Computed values

| Compound | System | Functional | Remark | Energy referenced to the polar Pca21 structure [meV per formula unit] |
|---|---|---|---|---|
| tetragonal (P42/nmc) ZrO2 with Ba on 6.25% of the cation sites and Nb on 12.5% of the cation sites | stress-free, one quasi-random Zr26Nb4Ba2O64 cell | DFT (PBEsol) | the same calculation in r2SCAN+rVV10 missed its lab check; the tetragonal cell is distorted, and is tetragonal only on average | -4.4 |